Simulation summary

When MgCo3Ti4O12 (space group Im-3) is calculated with r2SCAN, the net magnetic moment is 0.45 μB/atom.
When ordered MnSe0.5Te0.5 (space group P-6m2) (+1% (11-20) biaxial strain) is calculated with BLYP, the net magnetic moment is 0.00 μB/atom.